DFT results

Within HSE06+D3, PdS$_{2}$Cl$_{6}$ (P$\bar{1}$) (external pressure of 4 GPa) is found to have a lattice parameter along the a axis of 3.904 angstrom, a lattice constant b of 6.715 angstrom, a lattice parameter c of 7.855 angstrom, a D$_{calc}$ of 3.251 g cm⁻³, an avg. NN distance r$_{NN}$ of 2.084 angstrom and a shortest Cl nearest-neighbour distance of 1.981 angstrom.
Within DFT-HSE06, α-B (R$\bar{3}$m) is found to have a theoretical smallest direct gap of 2.510 eV. When B (amorphous) is measured, the smallest direct gap is 1.38 eV (film, from spectral dependence of imaginary permittivity, optical constants).
Hf$_{3}$In (Fmmm) was studied in DFT-HSE06, where its maximum phonon frequency at Γ (simulation cell) equals 164.5 1/cm.
Within optB88-vdW, SrTe (P6$_{3}$/mmc) (external pressure of 1.5 GPa) is found to have a V/N of 36.5 Å3/atom.
Within DFT-r2SCAN, Ca$_{2}$PbSnO$_{6}$ (P2$_{1}$/c) is found to have a D$_{calc}$ of 6.406 g cm⁻³, an avg. NN distance r$_{NN}$ of 2.129 angstrom, a lattice parameter along the a axis of 5.586 angstrom, a lattice constant b of 5.802 angstrom, a lattice parameter c of 9.780 angstrom and a conventional unit cell angle β of 124.8 °.
SrCaHf$_{2}$O$_{6}$ (Pmc2$_{1}$) was studied in DFT-PBEsol, where its conduction-band effective mass equals 0.74 mₑ.
TiRuAl$_{2}$ (F$\bar{4}$3m) was studied in vdW-DF-cx, where its E$_{f}$ equals -0.56 eV per atom.
Within DFT-r2SCAN, YInGe$_{2}$O$_{7}$ (C2) (+2% biaxial strain in (001), no Poisson relaxation) is found to have a theoretical band-gap energy of 3.35 eV.
Within DFT-PBEsol, GaSbO4 (F-43m) is found to have a V/N of 25.0 Å3/atom.
Within DFT-r2SCAN, A15 Fe (Pm-3n) (+2.4% biaxial strain in the (001) plane, other dimensions held) is found to have an electronic DOS in a window of about ±0.2 eV centered on the Fermi energy of 0.789 states/eV per atom, a DOS spin polarization near E$_{F}$ of -69.04 %, a maximum site-projected spin moment of 2.887 Bohr magnetons, a strain-induced change in total energy of 17.28 meV atom⁻¹ and a mean biaxial stress (tension positive) of 8.924 GPa. When unstrained Fe (γ, Fm-3m) is measured, the ordered moment is 0.7 μB (for Fe, neutron diffraction).
Within BEEF-vdW, LaTaNbRu$_{3}$ (I4/mmm) is found to have an electronic DOS in a window of about ±0.4 eV centered on the Fermi energy of 0.694 states/eV per atom.
Sr2Ir2GaGe (P4mm) was studied in DFT-PBEsol, where its E$_{f}$ equals -0.56 eV per atom.
W8NbMo (P-1) (-4.5% biaxial strain in the (001) plane) was studied in PET-OMAD-S (machine-learned potential), where its lowest optical-branch frequency at the BZ center (negative for an imaginary mode) equals 137.5 1/cm.
Within DFT-r2SCAN, ScCoFeGe2 (I-4m2) (-2.25% biaxial strain in the (001) plane) is found to have a lattice parameter along the a axis of 3.799 angstrom, a lattice parameter c of 9.905 angstrom, a D$_{calc}$ of 7.086 g cm⁻³, an avg. NN distance r$_{NN}$ of 2.406 angstrom, a shortest Co nearest-neighbour distance of 2.269 angstrom and a distance from cobalt to the furthest atom in its first coordination sphere of 2.269 angstrom.
Sn$_{2}$Ge$_{3}$C (P3m1) (+2.4% biaxial strain in (10$\bar{1}$0), no Poisson relaxation) was studied in HISS, where its electronic DOS in a window of about ±0.2 eV centered on the Fermi energy equals 0.065 states/eV per atom, its strain-induced change in total energy equals 15.61 meV atom⁻¹ and its mean biaxial stress (tension positive) equals 4.521 GPa.
Within r2SCAN+rVV10, Rb$_{3}$BAs$_{2}$ (C2/c) (external pressure of 4.5 GPa) is found to have a theoretical band-gap energy of 1.94 eV.